Within r2SCAN, LaMo2B6 (Immm) is found to have a volume of 10.7 Å³ per atom.